Computed values

CePu<sub>2</sub>H<sub>8</sub> [Immm]; DFT (r2SCAN); plasma frequency 1.10 eV; rms Fermi velocity 1.38 ×10⁵ m/s; resistivity times mean free path 60.0 ×10⁻¹⁶ Ω m²; lowest plasma frequency 0.09 eV; highest plasma frequency 1.51 eV; resistivity times mean free path along best axis 35.2 ×10⁻¹⁶ Ω m²
Ni<sub>4</sub>PdN [C2/c]; DFT (r2SCAN); plasma frequency 2.39 eV; rms Fermi velocity 1.69 ×10⁵ m/s; resistivity times mean free path 16.0 ×10⁻¹⁶ Ω m²; lowest plasma frequency 1.93 eV; highest plasma frequency 2.68 eV; resistivity times mean free path along best axis 13.3 ×10⁻¹⁶ Ω m²